DFT results

bare (1-102) surface of α-Al₂O₃, etch step *OH + *OH → *O + H2O(g) (H2O forming from OH and a neighbouring OH; once the site has reacted with 2 HBr), 1.22 nm² surface cell / rev-vdW-DF2//r2SCAN+rVV10 (remark: not checked against measurements; includes a rearrangement after desorption) / energy required to desorb the volatile reaction product: 1.45 eV
Ga1 Sb1, Sb(Ga), μ_tot(q = +2) = 0 μB, μ_tot(q = +1) = 1 μB / DD-r2SCAN (remark: such values missed their lab check) / Eem^vert (e⁻ capture, initial q = +2): 0.33 eV / optical ionization energy (vertical) for electron detrapping from charge +1: 0.51 eV / vertical transition energy for radiative hole capture, initial charge state +1: 0.20 eV / vertical absorption energy for exciting a valence band electron to the defect at charge +2: 0.37 eV
bare monoclinic HfO2(001), ordered monolayer of the carboxylic acid C12H22O2 (R-COOH → RCOO* + H*, R = undec-10-enyl, H* on a surface anion), 2.53 molecules per nm², 2 per cell / optB88-vdW on rev-vdW-DF2 geometries (remark: this kind of calculation missed its lab check; such changes were mostly too negative; the surface may rebuild to a lower form; includes a rearrangement of the surface) / surface-dipole contribution to the work function change on coating (vacuum-level step, no band bending): -1.48 eV
NaCl-type GaN with 12.5% Li and 25% Ti substitution on the cation sublattice, fully relaxed, single Ga₃₀Ti₁₂Li₆N₄₈ SQS / DFT-r2SCAN (remark: not checked against measurements) / lattice constant a: 4.237 Å
α-quartz SiO₂, Sn(Si)-Al(Si), charge 0, spin 1/2, about C1 symmetry, nucleus: O with 1 Si at 1.59 Å and 1 Al at 1.69 Å, 2.67 Å from the atom with the most spin / r2SCAN on HSE06 geometries (remark: HSE06, which gave the structure, may spread the hole too far; in a test radical the isotropic part was over 25% off the all-electron value) / a_iso(¹⁷O): -6.39 MHz / electron–nuclear dipolar coupling constant T for ¹⁷O (A∥ = A_iso + 2T): -12.1 MHz
reaction Rh(hfac)(CO)2* → Rh(CO)2* + hfac* on Rh(211) precovered with 5.6 O per nm², 1.78 nm² cell, hfac: hexafluoroacetylacetonate / RPBE//rev-vdW-DF2 (remark: DFT didn't follow the whole path) / TS energy vs. gas-phase reactant: 1.40 eV
PSG with a 1:8 P:Si atomic ratio (modeled as Si₃₂P₄O₇₄), reaction P=O + H2 → P(H)-OH of one molecule with one P=O bond, minimum encountered when sampling such bonds / r2SCAN+rVV10 (remark: this method missed its lab check on reaction energies; the glass is a bond-switching model) / overall reaction energy from the free gas molecule and guest-free glass to the product (negative if downhill): 0.54 eV
monoclinic ZrO₂, Cᵢ, total magnetic moment 0 μB for q = 0 and 1 μB for q = -1, metastable configuration at q = 0 / DFT-HSE06 (remark: one charge is never the lowest (negative U)) / mass-weighted displacement ΔQ between charge states 0 and -1: 2.96 amu^½ Å / maximum atomic displacement between charge states 0 and -1: 0.46 Å